Simulation summary

ceria (CeO₂) (Fm3̄m), Coᵢ | r²SCAN | nearest-neighbour distance d_NN of Co (neighbour: O), charge +4: 1.87 Å | nearest-neighbour distance d_NN of Co (neighbour: O), charge +2: 2.24 Å | nearest-neighbour distance d_NN of Co (neighbour: O), charge +1: 2.10 Å